B2 RuSi was studied in SevenNet-l3i5 (machine-learned potential), where its VRH shear modulus G equals 71.29 GPa, its Young's modulus (Voigt–Reuss–Hill average) equals 197.1 GPa, its elastic tensor component C11 equals 386.1 GPa, its elastic tensor component C12 equals 224.3 GPa, its elastic tensor component C44 equals 65.52 GPa and its ν_VRH equals 0.382.
Ga6Al2P7As (space group P3m1) was studied in PET-OMat-S (machine-learned potential), where its VRH shear modulus G equals 46.61 GPa, its Young's modulus (Voigt–Reuss–Hill average) equals 116.1 GPa, its elastic tensor component C11 equals 143.6 GPa, its elastic tensor component C12 equals 51.14 GPa, its elastic tensor component C13 equals 31.67 GPa and its elastic tensor component C33 equals 166.7 GPa.
BiTaSe4 (space group Cm) was studied in PET-OMat-S (machine-learned potential), where its VRH shear modulus G equals 7.46 GPa, its Young's modulus (Voigt–Reuss–Hill average) equals 19.35 GPa, its ν_VRH equals 0.297, its longitudinal wave velocity of the polycrystalline aggregate equals 1.984 km/s, its transverse sound velocity vt of the polycrystalline aggregate equals 1.067 km/s and its elastic Debye temperature θD equals 114.4 K.
Ge3Si (space group P-4m2) was studied in GFN1-xTB (tight binding), where its VRH shear modulus G equals 36.25 GPa, its Young's modulus (Voigt–Reuss–Hill average) equals 93.21 GPa, its elastic tensor component C11 equals 125.4 GPa, its elastic tensor component C12 equals 38.39 GPa, its elastic tensor component C13 equals 54.35 GPa and its elastic tensor component C33 equals 107.4 GPa.
Within Tersoff (force field), wurtzite SiGe is found to have a VRH shear modulus G of 56.95 GPa, a Young's modulus (Voigt–Reuss–Hill average) of 140.1 GPa, a relative energy vs. the I-4m2 polymorph of 1.37 meV per atom, a ν_VRH of 0.230, an empirically predicted hardness HV of 8.599 GPa and a longitudinal wave velocity of the polycrystalline aggregate of 6.425 km/s.
CoIr2Si6 (space group P-3m1) was studied in MACE-MPA-0 (machine-learned potential), where its VRH shear modulus G equals 31.93 GPa, its Young's modulus (Voigt–Reuss–Hill average) equals 90.31 GPa, its elastic tensor component C11 equals 212.7 GPa, its elastic tensor component C12 equals 146.6 GPa, its elastic tensor component C13 equals 154.9 GPa and its elastic tensor component C33 equals 253.1 GPa.
Within SevenNet-0+D3(BJ) (machine-learned potential), Sc2GeSiO7 (space group C2/m) (C2/m order with 100% unlike pairs) is found to have a VRH shear modulus G of 56.30 GPa, a Young's modulus (Voigt–Reuss–Hill average) of 149.2 GPa, a highest Gamma-point phonon wavenumber of the calculated cell of 1056 cm-1 and an energy relative to the Cm ordering of 0.565 meV per atom.
MgCd2ZnO4 (space group R3m) was studied in PBEsol, where its VRH shear modulus G equals 26.12 GPa, its Young's modulus (Voigt–Reuss–Hill average) equals 72.73 GPa, its elastic tensor component C11 equals 150.0 GPa, its elastic tensor component C12 equals 84.12 GPa and its elastic tensor component C13 equals 87.15 GPa.
InAl7P5As3 (space group Cm) was studied in PET-OMAD-S (machine-learned potential), where its VRH shear modulus G equals 37.59 GPa, its Young's modulus (Voigt–Reuss–Hill average) equals 96.51 GPa, its ν_VRH equals 0.284, its empirically predicted hardness HV equals 5.676 GPa, its longitudinal wave velocity of the polycrystalline aggregate equals 6.202 km/s and its transverse sound velocity vt of the polycrystalline aggregate equals 3.408 km/s.
IrPdNi2Si4 (space group Pm) was studied in PET-OMat-S (machine-learned potential), where its VRH shear modulus G equals 69.56 GPa and its Young's modulus (Voigt–Reuss–Hill average) equals 183.4 GPa.
BiTaF8 (space group Cmmm) was studied in PET-MAD-S 1.6+D3(BJ) (machine-learned potential), where its VRH shear modulus G equals 18.70 GPa, its Young's modulus (Voigt–Reuss–Hill average) equals 50.30 GPa and its ν_VRH equals 0.345.
Within PET-OMat-S (machine-learned potential), Co2P (space group Fm-3m) is found to have a VRH shear modulus G of 111.9 GPa, a Young's modulus (Voigt–Reuss–Hill average) of 287.0 GPa, an elastic tensor component C11 of 437.7 GPa, an elastic tensor component C12 of 110.5 GPa, an elastic tensor component C44 of 86.44 GPa and a ν_VRH of 0.282.